pristine (10$\bar{1}$0) surface of wurtzite ZnO, ordered monolayer of the thiol C2H6S (R-SH → RS* + H*, R = ethyl, H* on a surface anion), packing density 2.98 molecules/nm², 1 per supercell; r2SCAN+rVV10 on rev-vdW-DF2 geometries (remark: this kind of calculation missed its lab check; such changes were mostly too negative); coating-induced vacuum level shift without band bending: -1.08 eV
pristine (100) face of ZrN, ordered monolayer of the carboxylic acid C13H26O2 (R-COOH → RCOO* + ½ H2, R = dodecyl), packing density 3.82 molecules/nm², 2 per supercell; rev-vdW-DF2 (remark: this kind of calculation missed its lab check; such changes were mostly too negative); coating-induced work function change: 0.14 eV
bare Ta(110) substrate, ordered monolayer of the alcohol C12H26O (R-OH → RO* + ½ H2, R = dodecyl), packing density 3.72 molecules/nm², 2 per supercell; r2SCAN+rVV10 on rev-vdW-DF2 geometries (remark: this kind of calculation missed its lab check; such changes were mostly too negative); coating-induced work function change: -2.26 eV
bare m-ZrO$_2$($\bar{1}$11) surface, ordered monolayer of the carboxylic acid C13H23F3O2 (R-COOH → RCOO* + H*, R = 12,12,12-trifluorododecyl, H* on a surface anion), packing density 2.25 molecules/nm², 1 per supercell; optB88-vdW on rev-vdW-DF2 geometries (remark: this kind of calculation missed its lab check; such changes were mostly too negative); coating-induced vacuum level shift without band bending: -0.88 eV
bare Rh(111) substrate, ordered monolayer of the thiol C6H6S (R-SH → RS* + ½ H2, R = phenyl), packing density 4.6 molecules/nm², 2 per supercell; r2SCAN+rVV10 on rev-vdW-DF2 geometries (remark: this kind of calculation missed its lab check; such changes were mostly too negative); coating-induced work function change: -2.22 eV
pristine (10$\bar{1}$0) face of GaN, ordered monolayer of the phosphonic acid C6H7O3P (R-PO(OH)2 → RPO3H* + H*, R = phenyl, H* on a surface anion), packing density 4.06 molecules/nm², 2 per supercell; rev-vdW-DF2 (remark: this kind of calculation missed its lab check; such changes were mostly too negative; protons moved, so the layer isn't quite the equation's product); coating-induced vacuum level shift without band bending: -0.12 eV
bare Pt(111) substrate, ordered monolayer of C6H6O (R-OH → RO* + ½ H2, R = phenyl), packing density 4.28 molecules/nm², 2 per supercell; optB88-vdW on rev-vdW-DF2 geometries (remark: this kind of calculation missed its lab check; such changes were mostly too negative; noisy by about 0.05 eV); coating-induced work function change: -1.39 eV
hydroxylated rutile SnO2(110), with 4.7 terminal OH and 4.7 bridging OH per nm², ordered monolayer of the aminosilane C16H37NSi (O-H* + R-SiMe2(NMe2) → O-SiMe2R* + HNMe2, R = dodecyl), packing density 2.33 molecules/nm², 1 per supercell; r2SCAN+rVV10 on rev-vdW-DF2 geometries (remark: this kind of calculation missed its lab check; sensitive to the slab's thickness; such changes were mostly too negative); coating-induced vacuum level shift without band bending: -0.12 eV
bare Al(111) substrate, ordered monolayer of the amine C12H27N (R-NH2 → RNH2*, R = dodecyl), packing density 3.63 molecules/nm², 1 per supercell; r2SCAN+rVV10 on rev-vdW-DF2 geometries (remark: this kind of calculation missed its lab check; such changes were mostly too negative; a thicker slab binds a little more weakly); coating-induced work function change: -2.52 eV
bare Ag(111), ordered monolayer of the thiol C7H8S (R-SH → RS* + ½ H2, R = benzyl), 4.63 molecules per nm², 2 per cell; BEEF-vdW on rev-vdW-DF2 geometries (remark: this kind of calculation missed its lab check; without the metal adatoms that real thiolates bind; such changes were mostly too negative); coating-induced work function change: -0.48 eV
bare Nb(110) substrate, ordered monolayer of the carboxylic acid C19H38O2 (R-COOH → RCOO* + ½ H2, R = octadecyl), packing density 3.72 molecules/nm², 2 per supercell; r2SCAN+rVV10 on rev-vdW-DF2 geometries (remark: this kind of calculation missed its lab check; such changes were mostly too negative; a carboxylate has bent over, and binds through its carbon too); coating-induced work function change: -1.17 eV
bare Au(111) substrate, ordered monolayer of the carboxylic acid C8H8O2 (R-COOH → RCOO* + ½ H2, R = benzyl), packing density 3.92 molecules/nm², 2 per supercell; rev-vdW-DF2 (remark: this kind of calculation missed its lab check; such changes were mostly too negative; without the herringbone reconstruction); coating-induced work function change: -0.64 eV
bare hexagonal La$_2$O$_3$(0001), ordered monolayer of the sulfonic acid C6H6O3S (R-SO3H → RSO3* + H*, R = phenyl, H* on a surface anion), packing density 3.74 molecules/nm², 2 per supercell; rev-vdW-DF2 (remark: this kind of calculation missed its lab check; such changes were mostly too negative; includes a rearrangement of the surface); coating-induced vacuum level shift without band bending: -1.03 eV
bare Cu(110) substrate, ordered monolayer of the phosphonic acid C10H6F17O3P (R-PO(OH)2 → RPO3H* + ½ H2, R = 1H,1H,2H,2H-perfluorodecyl), packing density 2.79 molecules/nm², 1 per supercell; r2SCAN+rVV10 on rev-vdW-DF2 geometries (remark: this kind of calculation missed its lab check; such changes were mostly too negative; a thicker slab binds a little more weakly); coating-induced work function change: 0.12 eV
adsorbate-free θ-phase TaN(0001) with Ta as the top layer, ordered monolayer of the phosphonic acid C8H19O3P (R-PO(OH)2 → RPO3H* + ½ H2, R = octyl), packing density 3.36 molecules/nm², 1 per supercell; r2SCAN+rVV10 on rev-vdW-DF2 geometries (remark: this kind of calculation missed its lab check; such changes were mostly too negative; a packing that reacted further is lower, so the layer may not last); coating-induced work function change: -3.19 eV
bare Co(0001) substrate, ordered monolayer of the carboxylic acid C12H25NO2 (R-COOH → RCOO* + ½ H2, R = 11-aminoundecyl), packing density 3.81 molecules/nm², 1 per supercell; rev-vdW-DF2 (remark: this kind of calculation missed its lab check; such changes were mostly too negative); coating-induced work function change: -1.94 eV
bare Ru(0001) substrate, ordered monolayer of the phosphonic acid C6H6F9O3P (R-PO(OH)2 → RPO3H* + ½ H2, R = 1H,1H,2H,2H-perfluorohexyl), packing density 3.17 molecules/nm², 2 per supercell; BEEF-vdW on rev-vdW-DF2 geometries (remark: this kind of calculation missed its lab check; such changes were mostly too negative); coating-induced work function change: -0.26 eV
hydroxylated α-Al$_2$O$_3$(0001) surface with 15.3 bridging OH groups per nm², ordered monolayer of the aminosilane C10H16F9NSi (O-H* + R-SiMe2(NMe2) → O-SiMe2R* + HNMe2, R = 1H,1H,2H,2H-perfluorohexyl), packing density 3.41 molecules/nm², 2 per supercell; r2SCAN+rVV10 on rev-vdW-DF2 geometries (remark: this kind of calculation missed its lab check; such changes were mostly too negative); coating-induced vacuum level shift without band bending: 2.44 eV
hydroxylated monoclinic HfO$_2$ ($\bar{1}$11) carrying terminal OH at 2.3 nm⁻² and bridging OH at 2.3 nm⁻², ordered monolayer of the aminosilane C14H16F17NSi (O-H* + R-SiMe2(NMe2) → O-SiMe2R* + HNMe2, R = 1H,1H,2H,2H-perfluorodecyl), packing density 2.29 molecules/nm², 1 per supercell; optB88-vdW on rev-vdW-DF2 geometries (remark: this kind of calculation missed its lab check; such changes were mostly too negative); coating-induced vacuum level shift without band bending: 0.84 eV
bare rutile TiO$_2$(110), ordered monolayer of C6H6O (R-OH → RO* + H*, R = phenyl, H* on a surface anion), packing density 3.49 molecules/nm², 2 per supercell; optB88-vdW on rev-vdW-DF2 geometries (remark: this kind of calculation missed its lab check; sensitive to the slab's thickness; such changes were mostly too negative); coating-induced vacuum level shift without band bending: -1.08 eV
4H-SiC(0001), with one OH on each top Si atom, ordered monolayer of the silanetriol C11H26O3Si (O-H* + R-Si(OH)3 → O-Si(OH)2R* + H2O, R = undecyl), packing density 4.88 molecules/nm², 2 per supercell; r2SCAN+rVV10 on rev-vdW-DF2 geometries (remark: this kind of calculation missed its lab check; on the hexagonally stacked one of this polytype's two terraces; such changes were mostly too negative; the silanes aren't cross-linked; the uncoated slab has two close forms, which differ in work function); coating-induced vacuum level shift without band bending: 0.69 eV
bare Pd(111), ordered monolayer of the carboxylic acid C9H18O2 (R-COOH → RCOO* + ½ H2, R = octyl), 3.81 molecules per nm², 1 per cell; optB88-vdW on rev-vdW-DF2 geometries (remark: this kind of calculation missed its lab check; r2SCAN+rVV10's magnetism here may be an artefact; such changes were mostly too negative; noisy by about 0.05 eV); coating-induced work function change: -1.18 eV
pristine (110) face of NiAl, ordered monolayer of the phosphonic acid C2H7O3P (R-PO(OH)2 → RPO3H* + ½ H2, R = ethyl), packing density 3.46 molecules/nm², 2 per supercell; rev-vdW-DF2 (remark: this kind of calculation missed its lab check; such changes were mostly too negative); coating-induced work function change: -1.73 eV
bare Ni(111) substrate, ordered monolayer of the thiol C11H24OS (R-SH → RS* + ½ H2, R = 11-hydroxyundecyl), packing density 5.5 molecules/nm², 2 per supercell; optB88-vdW on rev-vdW-DF2 geometries (remark: this kind of calculation missed its lab check; such changes were mostly too negative; noisy by about 0.05 eV); coating-induced work function change: -1.96 eV
adsorbate-free β-phase Mo$_2$N(001), ordered monolayer of the phosphonic acid C8H19O3P (R-PO(OH)2 → RPO3H* + ½ H2, R = octyl), packing density 3.69 molecules/nm², 2 per supercell; r2SCAN+rVV10 on rev-vdW-DF2 geometries (remark: this kind of calculation missed its lab check; r2SCAN+rVV10's magnetism here may be an artefact; such changes were mostly too negative; protons moved, so the layer isn't quite the equation's product); coating-induced work function change: -1.01 eV
bare CoSi2(111), ending in a Si-Co-Si trilayer, ordered monolayer of the amine C8H19N (R-NH2 → RNH2*, R = octyl), 3.28 molecules per nm², 2 per cell; rev-vdW-DF2 (remark: this kind of calculation missed its lab check; such changes were mostly too negative); coating-induced work function change: -2.77 eV
bare β-Mo$_2$N-type tetragonal W$_2$N(001), ordered monolayer of the carboxylic acid C7H6O2 (R-COOH → RCOO* + ½ H2, R = phenyl), packing density 3.64 molecules/nm², 2 per supercell; BEEF-vdW on rev-vdW-DF2 geometries (remark: this kind of calculation missed its lab check; such changes were mostly too negative; a carboxylate has bent over, and binds through its carbon too; a ring has leant over, and binds through its carbons); coating-induced work function change: -0.97 eV
H-terminated Si(110) (one H per surface Si atom), ordered monolayer of the alkyne C8H6 (Si-H* + R-C≡CH → Si-CH=CHR*, R = phenyl), packing density 3.19 molecules/nm², 2 per supercell; BEEF-vdW on rev-vdW-DF2 geometries (remark: this kind of calculation missed its lab check; such changes were mostly too negative); coating-induced vacuum level shift without band bending: -0.65 eV
bare Ti(0001) substrate, ordered monolayer of the phosphonic acid C4H11O3P (R-PO(OH)2 → RPO3H* + ½ H2, R = butyl), packing density 3.37 molecules/nm², 1 per supercell; optB88-vdW on rev-vdW-DF2 geometries (remark: this kind of calculation missed its lab check; r2SCAN+rVV10's magnetism here may be an artefact; such changes were mostly too negative; noisy by about 0.05 eV; a packing that reacted further is lower, so the layer may not last; without spin, though the layer may be magnetic); coating-induced work function change: -1.88 eV
bare Ir(111) substrate, ordered monolayer of the sulfonic acid C4H10O3S (R-SO3H → RSO3* + ½ H2, R = butyl), packing density 5.24 molecules/nm², 1 per supercell; BEEF-vdW on rev-vdW-DF2 geometries (remark: this kind of calculation missed its lab check; such changes were mostly too negative); coating-induced work function change: -3.44 eV
bare tetragonal SrTiO3(001), TiO2-ended, ordered monolayer of the amine C4H11N (R-NH2 → RNH2*, R = butyl), packing density 4.95 molecules/nm², 3 per supercell; optB88-vdW on rev-vdW-DF2 geometries (remark: this kind of calculation missed its lab check; such changes were mostly too negative); coating-induced vacuum level shift without band bending: -2.86 eV
pristine (110) face of RuAl, ordered monolayer of the phosphonic acid C6H7O3P (R-PO(OH)2 → RPO3* + H2, R = phenyl), packing density 3.19 molecules/nm², 2 per supercell; r2SCAN+rVV10 on rev-vdW-DF2 geometries (remark: this kind of calculation missed its lab check; r2SCAN+rVV10's magnetism here may be an artefact; such changes were mostly too negative; the molecules pull a cation off the surface, and may etch it); coating-induced work function change: -1.59 eV